Relaxed structures from a DFT study of interstitial Ti at the perfect screw dislocation in Ge (Fd-3m)

They can include metastable forms and reference structures, such as a clean host or a free molecule. Learned potentials proposed many of the starting structures, and made any amorphous part.

The defect in the dipole's cell (Ge576Ti, charge -1, net moment 1 μB), relaxed in r2SCAN:
577
Lattice="21.2816 -19.7002 2.0054 20.7081 19.7002 -2.014 0 0 16.0607" pbc="T T T"
Ge 30.172 10.263 -0.985
Ge 13.867 9.376 -0.781
Ge 27.837 9.491 -0.757
Ge 13.867 6.912 -0.692
Ge 16.187 10.211 -0.619
Ge 23.18 10.283 -0.568
Ge 16.181 12.675 -0.604
Ge 25.49 13.59 -0.607
Ge 18.562 6.128 -0.503
Ge 25.524 6.196 -0.546
Ge 20.875 6.977 -0.482
Ge 20.863 9.437 -0.534
Ge 23.169 12.745 -0.521
Ge 18.499 13.509 -0.497
Ge 18.473 15.968 -0.365
Ge 18.596 3.671 -0.348
Ge 20.78 16.821 -0.324
Ge 20.708 19.276 -0.052
Ge 14.197 -0.475 0.048
Ge 33.913 0.333 0.006
Ge 16.458 0.374 -0.036
Ge 23.267 0.433 -0.044
Ge 40.813 0.409 0
Ge 27.86 -0.391 0.053
Ge 5.829 0.469 0.085
Ge 25.755 -3.667 0.4
Ge 14.122 -2.938 0.373
Ge 5.71 2.917 0.372
Ge 36.074 3.637 0.429
Ge 28.072 -2.827 0.54
Ge 30.054 0.554 0.478
Ge 33.757 2.782 0.586
Ge 8.045 3.665 0.624
Ge 11.841 -3.872 0.67
Ge 8.045 6.143 0.723
Ge 30.471 -6.979 0.841
Ge 11.83 -6.291 0.754
Ge 31.339 7.019 0.933
Ge 10.362 9.409 0.986
Ge 31.353 9.468 0.986
Ge 9.474 -6.978 1.093
Ge 10.361 6.944 1.075
Ge 32.808 -6.224 1.17
Ge 32.815 -3.77 1.217
Ge 28.996 6.279 1.235
Ge 12.707 10.161 1.202
Ge 29.002 3.852 1.296
Ge 26.676 10.3 1.297
Ge 7.064 -2.775 1.44
Ge 12.754 2.797 1.395
Ge 15.053 6.102 1.368
Ge 17.367 9.389 1.403
Ge 24.352 9.472 1.427
Ge 26.674 12.766 1.353
Ge 15.022 13.459 1.407
Ge 35.123 -2.944 1.536
Ge 15.075 3.641 1.534
Ge 22.046 6.166 1.54
Ge 17.376 6.932 1.47
Ge 24.36 7.013 1.469
Ge 19.682 10.239 1.468
Ge 19.67 12.698 1.506
Ge 21.983 13.543 1.509
Ge 4.749 -3.642 1.56
Ge 26.72 2.919 1.61
Ge 10.755 -0.566 1.674
Ge 19.768 2.854 1.702
Ge 22.074 3.706 1.686
Ge 21.95 16.001 1.653
Ge 35.091 -0.497 1.943
Ge 17.546 -0.454 2.041
Ge 24.38 -0.399 2.016
Ge 2.283 0.436 1.992
Ge 12.975 0.37 1.961
Ge 19.846 0.401 1.996
Ge 37.372 0.374 2.014
Ge 26.637 0.454 1.961
Ge 6.965 -0.343 2.117
Ge 20.044 -16.836 2.284
Ge 22.348 -15.984 2.302
Ge 22.245 -3.7 2.3
Ge 17.606 -2.91 2.277
Ge 24.551 -2.848 2.343
Ge 22.324 -13.526 2.436
Ge 19.962 -7 2.437
Ge 22.276 -6.158 2.443
Ge 15.296 -3.751 2.384
Ge 37.267 2.825 2.375
Ge 4.541 3.736 2.388
Ge 17.662 -12.759 2.489
Ge 24.638 -12.687 2.508
Ge 17.654 -10.298 2.535
Ge 24.638 -10.227 2.538
Ge 19.972 -9.459 2.485
Ge 15.307 -6.206 2.527
Ge 15.341 -13.595 2.592
Ge 26.961 -6.927 2.603
Ge 10.628 -2.89 2.617
Ge 26.955 -9.384 2.672
Ge 29.313 -3.656 2.654
Ge 32.55 3.66 2.711
Ge 12.987 -9.482 2.754
Ge 12.993 -7.034 2.751
Ge 29.298 -6.13 2.782
Ge 9.197 3.001 2.759
Ge 32.545 6.128 2.839
Ge 9.097 0.593 3.047
Ge 30.061 0.64 3.009
Ge 30.173 10.285 3.046
Ge 33.997 -7.096 3.181
Ge 8.3 -6.124 3.173
Ge 31.653 -2.931 3.197
Ge 11.549 6.104 3.156
Ge 8.316 -3.65 3.287
Ge 30.197 3.044 3.252
Ge 11.551 3.636 3.306
Ge 13.88 6.905 3.341
Ge 27.847 7.026 3.303
Ge 13.877 9.36 3.259
Ge 27.844 9.486 3.282
Ge 16.202 10.179 3.398
Ge 23.172 10.277 3.447
Ge 16.201 12.628 3.413
Ge 25.482 13.579 3.4
Ge 36.295 -3.782 3.532
Ge 18.548 6.128 3.513
Ge 25.528 6.199 3.475
Ge 20.865 6.973 3.532
Ge 20.855 9.433 3.48
Ge 23.164 12.737 3.493
Ge 18.503 13.502 3.525
Ge 3.544 -2.84 3.629
Ge 16.266 2.819 3.61
Ge 25.553 3.74 3.612
Ge 38.596 -2.923 3.676
Ge 23.248 2.89 3.716
Ge 18.58 3.668 3.666
Ge 18.48 15.964 3.663
Ge 20.78 16.819 3.7
Ge 27.961 -0.33 3.931
Ge 38.556 -0.467 3.969
Ge 3.367 -0.397 3.992
Ge 21.023 -0.421 4.033
Ge 16.313 0.372 3.99
Ge 23.31 0.437 4.018
Ge 33.994 0.375 4.005
Ge 40.846 0.396 4.012
Ge 20.68 19.27 4.014
Ge 31.796 -0.627 4.114
Ge 13.993 -0.488 4.1
Ge 5.627 0.455 4.071
Ge 23.518 -16.811 4.283
Ge 18.868 -16.025 4.331
Ge 18.774 -3.731 4.302
Ge 21.081 -2.878 4.278
Ge 18.798 -6.189 4.44
Ge 25.761 -3.642 4.409
Ge 14.119 -2.936 4.389
Ge 5.707 2.918 4.392
Ge 36.072 3.642 4.448
Ge 18.839 -13.565 4.473
Ge 25.806 -13.507 4.518
Ge 21.154 -12.72 4.456
Ge 21.147 -10.259 4.494
Ge 23.465 -9.418 4.531
Ge 16.482 -7.026 4.522
Ge 23.461 -6.955 4.475
Ge 28.08 -2.782 4.52
Ge 14.168 -12.779 4.648
Ge 16.485 -9.485 4.56
Ge 25.78 -6.111 4.565
Ge 11.783 -3.681 4.648
Ge 33.757 2.799 4.611
Ge 28.128 -12.694 4.686
Ge 14.169 -10.324 4.707
Ge 28.129 -10.237 4.695
Ge 7.987 3.853 4.681
Ge 11.783 -6.159 4.758
Ge 7.998 6.272 4.755
Ge 30.458 -9.456 4.939
Ge 30.465 -6.996 4.856
Ge 31.362 6.954 4.92
Ge 10.361 9.417 5.001
Ge 31.359 9.422 4.982
Ge 9.466 -6.952 5.127
Ge 10.354 6.959 5.083
Ge 32.827 -6.323 5.153
Ge 32.827 -3.905 5.174
Ge 12.701 10.174 5.23
Ge 29.04 6.171 5.267
Ge 26.661 10.312 5.311
Ge 7.072 -2.814 5.423
Ge 12.765 2.757 5.447
Ge 29.054 3.704 5.368
Ge 15.053 6.084 5.4
Ge 17.366 9.389 5.437
Ge 24.345 9.47 5.442
Ge 26.658 12.77 5.372
Ge 15.031 13.416 5.404
Ge 35.107 -2.988 5.534
Ge 17.374 6.928 5.499
Ge 24.353 7.009 5.484
Ge 19.685 10.235 5.489
Ge 19.676 12.695 5.527
Ge 21.991 13.545 5.527
Ge 4.753 -3.661 5.566
Ge 26.731 2.92 5.624
Ge 15.084 3.618 5.565
Ge 22.039 6.167 5.552
Ge 9.068 0.549 5.69
Ge 19.761 2.855 5.712
Ge 22.068 3.709 5.695
Ge 21.96 16.006 5.671
Ge 35.172 -0.529 5.917
Ge 17.546 -0.457 6.003
Ge 6.851 -0.388 5.983
Ge 24.551 -0.381 6.035
Ge 19.832 0.4 5.978
Ge 37.42 0.359 6.03
Ge 26.88 0.478 5.983
Ge 12.855 0.325 6.129
Ge 2.274 0.429 6.071
Ge 20.041 -16.849 6.301
Ge 22.347 -15.999 6.316
Ge 22.266 -3.687 6.317
Ge 17.596 -2.912 6.283
Ge 15.29 -3.759 6.403
Ge 24.58 -2.833 6.365
Ge 37.259 2.806 6.389
Ge 4.532 3.733 6.403
Ge 22.325 -13.539 6.452
Ge 17.66 -12.756 6.506
Ge 24.64 -12.697 6.524
Ge 19.975 -9.454 6.504
Ge 19.97 -6.994 6.457
Ge 15.306 -6.217 6.533
Ge 22.287 -6.147 6.461
Ge 15.341 -13.595 6.616
Ge 17.656 -10.295 6.552
Ge 24.634 -10.238 6.553
Ge 26.953 -6.96 6.609
Ge 29.275 -3.672 6.639
Ge 9.2 2.873 6.627
Ge 12.981 -9.492 6.733
Ge 26.958 -9.425 6.68
Ge 12.983 -7.032 6.713
Ge 31.642 -0.653 6.656
Ge 29.273 -6.143 6.788
Ge 10.628 -3.018 6.782
Ge 32.525 3.628 6.755
Ge 32.536 6.107 6.864
Ge 30.171 10.26 7.041
Ge 31.642 -3.054 7.092
Ge 10.725 -0.609 7.065
Ge 33.987 -7.083 7.215
Ge 8.275 -6.116 7.199
Ge 11.529 6.107 7.164
Ge 8.275 -3.649 7.336
Ge 30.229 2.826 7.343
Ge 11.512 3.634 7.291
Ge 27.84 7.028 7.28
Ge 13.869 9.365 7.28
Ge 27.84 9.479 7.273
Ge 13.867 6.905 7.356
Ge 16.19 10.198 7.427
Ge 16.186 12.658 7.45
Ge 25.489 13.59 7.427
Ge 36.313 -3.846 7.499
Ge 18.56 6.132 7.535
Ge 25.527 6.191 7.482
Ge 20.861 9.437 7.501
Ge 23.179 10.282 7.466
Ge 23.169 12.744 7.513
Ge 18.501 13.5 7.541
Ge 3.564 -2.842 7.639
Ge 16.289 2.82 7.639
Ge 25.548 3.733 7.625
Ge 20.875 6.977 7.552
Ge 38.582 -2.93 7.692
Ge 23.241 2.888 7.721
Ge 18.595 3.675 7.687
Ge 18.472 15.959 7.676
Ge 20.776 16.818 7.711
Ge 33.723 0.224 7.808
Ge 38.465 -0.479 8.045
Ge 3.513 -0.395 8.017
Ge 21.001 -0.423 8.019
Ge 16.454 0.376 7.998
Ge 23.306 0.431 7.979
Ge 20.695 19.273 7.985
Ge 14.194 -0.475 8.079
Ge 28.02 -0.341 8.094
Ge 40.763 0.389 8.056
Ge 5.832 0.47 8.12
Ge 23.505 -16.813 8.312
Ge 18.858 -16.032 8.347
Ge 18.769 -3.727 8.312
Ge 21.078 -2.879 8.287
Ge 30.314 0.518 8.303
Ge 25.782 -3.65 8.421
Ge 14.12 -2.938 8.404
Ge 5.711 2.919 8.405
Ge 18.834 -13.572 8.486
Ge 25.804 -13.51 8.543
Ge 21.15 -12.725 8.468
Ge 21.147 -10.265 8.508
Ge 23.466 -9.419 8.545
Ge 16.473 -7.029 8.538
Ge 23.466 -6.958 8.491
Ge 18.789 -6.187 8.453
Ge 36.033 3.591 8.461
Ge 16.477 -9.489 8.576
Ge 25.787 -6.116 8.575
Ge 28.102 -2.794 8.56
Ge 33.718 2.686 8.622
Ge 14.152 -12.772 8.665
Ge 14.151 -10.304 8.719
Ge 28.121 -10.226 8.74
Ge 11.839 -3.873 8.701
Ge 8.045 3.669 8.656
Ge 28.117 -12.677 8.754
Ge 11.828 -6.292 8.784
Ge 8.046 6.148 8.755
Ge 30.447 -6.995 8.866
Ge 31.347 6.979 8.928
Ge 30.453 -9.454 8.956
Ge 10.358 9.42 9.017
Ge 31.356 9.438 8.994
Ge 9.472 -6.98 9.122
Ge 10.361 6.953 9.108
Ge 32.781 -6.256 9.157
Ge 32.765 -3.817 9.205
Ge 12.692 10.205 9.24
Ge 29.015 3.799 9.306
Ge 29.009 6.235 9.26
Ge 26.679 10.294 9.326
Ge 12.756 2.797 9.429
Ge 15.055 6.102 9.411
Ge 26.676 12.761 9.382
Ge 15.005 13.486 9.44
Ge 35.108 -3.082 9.464
Ge 7.064 -2.772 9.473
Ge 17.376 6.937 9.512
Ge 24.365 7.008 9.499
Ge 17.366 9.396 9.452
Ge 24.354 9.468 9.457
Ge 19.683 10.239 9.504
Ge 19.67 12.697 9.544
Ge 21.983 13.543 9.543
Ge 4.75 -3.642 9.593
Ge 26.724 2.913 9.636
Ge 15.076 3.642 9.572
Ge 22.049 6.163 9.569
Ge 10.756 -0.565 9.706
Ge 19.772 2.852 9.731
Ge 22.079 3.703 9.713
Ge 21.949 16.001 9.686
Ge 34.845 -0.696 9.9
Ge 24.434 -0.399 10.037
Ge 2.274 0.436 10.024
Ge 12.974 0.37 9.993
Ge 19.853 0.399 10.017
Ge 26.709 0.45 9.977
Ge 17.551 -0.457 10.066
Ge 6.972 -0.34 10.148
Ge 37.156 0.319 10.055
Ti 32.241 -0.145 10.243
Ge 20.019 -16.852 10.324
Ge 22.33 -15.993 10.336
Ge 22.257 -3.701 10.328
Ge 17.604 -2.913 10.306
Ge 15.295 -3.755 10.413
Ge 24.569 -2.851 10.367
Ge 37.201 2.792 10.423
Ge 4.54 3.741 10.418
Ge 22.317 -13.532 10.468
Ge 17.641 -12.781 10.519
Ge 24.634 -12.686 10.538
Ge 19.965 -9.468 10.515
Ge 19.962 -7.006 10.467
Ge 22.278 -6.16 10.472
Ge 15.316 -13.628 10.622
Ge 17.645 -10.314 10.565
Ge 24.641 -10.223 10.568
Ge 26.977 -6.907 10.628
Ge 15.305 -6.211 10.555
Ge 29.388 -3.594 10.636
Ge 10.627 -2.89 10.647
Ge 26.959 -9.37 10.699
Ge 12.985 -9.494 10.776
Ge 12.991 -7.044 10.777
Ge 29.31 -6.079 10.804
Ge 9.201 3.005 10.79
Ge 32.506 3.652 10.759
Ge 32.521 6.124 10.865
Ge 31.683 -2.612 11.038
Ge 9.102 0.597 11.078
Ge 30.178 10.269 11.062
Ge 33.967 -7.037 11.215
Ge 8.301 -6.126 11.201
Ge 11.551 6.113 11.186
Ge 8.316 -3.652 11.316
Ge 30.157 2.951 11.277
Ge 11.554 3.643 11.337
Ge 27.858 7.009 11.326
Ge 13.867 9.393 11.29
Ge 27.85 9.472 11.306
Ge 13.876 6.928 11.373
Ge 16.191 10.213 11.438
Ge 25.485 13.578 11.428
Ge 30.065 0.506 11.48
Ge 18.553 6.125 11.545
Ge 25.535 6.194 11.504
Ge 20.859 9.431 11.511
Ge 23.176 10.275 11.477
Ge 16.179 12.674 11.458
Ge 23.166 12.736 11.523
Ge 36.262 -3.751 11.552
Ge 16.27 2.814 11.64
Ge 25.559 3.736 11.641
Ge 20.869 6.971 11.562
Ge 18.495 13.512 11.555
Ge 38.573 -2.921 11.702
Ge 3.544 -2.839 11.66
Ge 23.253 2.888 11.744
Ge 18.584 3.665 11.696
Ge 18.468 15.973 11.69
Ge 20.773 16.823 11.727
Ge 38.478 -0.463 11.979
Ge 3.375 -0.394 12.015
Ge 27.879 -0.391 12.03
Ge 16.317 0.368 12.017
Ge 23.316 0.432 12.026
Ge 40.794 0.396 12.024
Ge 20.681 19.277 12.012
Ge 13.996 -0.49 12.128
Ge 21.028 -0.425 12.05
Ge 5.634 0.46 12.097
Ge 23.515 -16.81 12.312
Ge 18.777 -3.733 12.329
Ge 21.085 -2.881 12.303
Ge 33.775 0.635 12.252
Ge 18.821 -16.057 12.366
Ge 25.771 -3.661 12.436
Ge 14.118 -2.938 12.418
Ge 5.712 2.923 12.419
Ge 18.816 -13.585 12.504
Ge 25.81 -13.5 12.547
Ge 21.137 -12.735 12.485
Ge 21.139 -10.271 12.524
Ge 16.48 -7.029 12.549
Ge 23.458 -6.965 12.505
Ge 18.797 -6.191 12.467
Ge 28.102 -2.831 12.534
Ge 36.084 3.726 12.495
Ge 16.479 -9.488 12.588
Ge 23.459 -9.427 12.56
Ge 25.779 -6.124 12.594
Ge 14.153 -12.787 12.679
Ge 28.132 -12.679 12.715
Ge 14.161 -10.33 12.733
Ge 28.138 -10.217 12.723
Ge 11.784 -3.685 12.677
Ge 33.744 3.022 12.73
Ge 7.992 3.862 12.709
Ge 11.784 -6.164 12.785
Ge 8.004 6.283 12.782
Ge 30.475 -6.95 12.872
Ge 30.467 -9.419 12.966
Ge 31.352 6.963 12.96
Ge 10.366 9.442 13.024
Ge 31.356 9.426 13.011
Ge 9.469 -6.965 13.148
Ge 32.773 -3.664 13.11
Ge 10.359 6.978 13.11
Ge 32.798 -6.14 13.152
Ge 12.69 10.248 13.245
Ge 31.599 0.59 13.341
Ge 29.032 6.167 13.308
Ge 26.665 10.311 13.334
Ge 29.049 3.696 13.404
Ge 15.054 6.085 13.421
Ge 26.661 12.768 13.398
Ge 15.005 13.515 13.443
Ge 35.078 -2.861 13.543
Ge 7.074 -2.814 13.452
Ge 12.767 2.758 13.474
Ge 17.375 6.931 13.525
Ge 24.356 7.009 13.512
Ge 17.366 9.394 13.46
Ge 24.349 9.469 13.471
Ge 19.685 10.238 13.516
Ge 4.755 -3.661 13.594
Ge 15.085 3.618 13.59
Ge 22.043 6.166 13.581
Ge 19.674 12.7 13.552
Ge 21.991 13.547 13.554
Ge 9.071 0.551 13.719
Ge 19.764 2.851 13.739
Ge 26.724 2.922 13.667
Ge 22.07 3.707 13.723
Ge 21.959 16.009 13.695
Ge 17.548 -0.46 14.027
Ge 6.853 -0.387 14.011
Ge 35.111 -0.401 13.984
Ge 19.834 0.397 13.998
Ge 26.788 0.472 14.019
Ge 24.49 -0.39 14.074
Ge 2.277 0.434 14.083
Ge 37.396 0.397 14.055
Ge 12.858 0.325 14.157
Ge 20.031 -16.85 14.326
Ge 22.34 -16 14.341
Ge 22.267 -3.689 14.344
Ge 17.598 -2.914 14.31
Ge 15.291 -3.76 14.431
Ge 24.582 -2.841 14.389
Ge 37.275 2.844 14.414
Ge 4.537 3.737 14.429
Ge 22.323 -13.539 14.479
Ge 17.674 -12.723 14.537
Ge 19.981 -9.442 14.532
Ge 19.972 -6.986 14.486
Ge 22.288 -6.147 14.489
Ge 24.639 -12.696 14.552
Ge 17.665 -10.272 14.581
Ge 24.635 -10.237 14.582
Ge 26.956 -6.957 14.644
Ge 15.306 -6.216 14.562
Ge 15.36 -13.532 14.655
Ge 26.961 -9.422 14.711
Ge 12.983 -7.031 14.741
Ge 29.265 -3.673 14.686
Ge 9.201 2.875 14.655
Ge 12.979 -9.491 14.762
Ge 29.281 -6.141 14.823
Ge 10.63 -3.019 14.81
Ge 32.514 3.742 14.832
Ge 32.522 6.191 14.941
Ge 10.727 -0.609 15.093
Ge 33.962 -6.982 15.218
Ge 8.28 -6.123 15.225
Ge 31.631 -3.069 15.181
Ge 11.53 6.112 15.188
Ge 11.513 3.637 15.317
Ge 27.832 7.044 15.308
Ge 8.277 -3.654 15.363
Ge 31.773 -0.68 15.416
Ge 30.227 2.843 15.406
Ge 36.265 -3.718 15.549
Ge 38.579 -2.9 15.718
Ge 3.564 -2.841 15.665
Ge 16.289 2.818 15.665
Ge 25.541 3.738 15.662
Ge 23.234 2.89 15.756
Ge 3.509 -0.394 16.037
Ge 38.533 -0.447 16.025
Ge 20.975 -0.424 16.053
Ge 23.51 -16.809 16.334
Ge 18.769 -3.724 16.341
Ge 21.077 -2.878 16.314
Ge 18.872 -16.014 16.374
Ge 18.844 -13.556 16.514
Ge 21.157 -12.718 16.497
Ge 21.149 -10.26 16.537
Ge 23.458 -6.962 16.522
Ge 18.791 -6.182 16.483
Ge 25.809 -13.505 16.571
Ge 16.483 -9.475 16.607
Ge 23.466 -9.421 16.575
Ge 16.475 -7.02 16.568
Ge 25.778 -6.129 16.609
Ge 14.156 -12.739 16.707
Ge 28.123 -12.67 16.783
Ge 14.154 -10.28 16.754
Ge 28.129 -10.217 16.772
Ge 30.466 -9.443 16.988
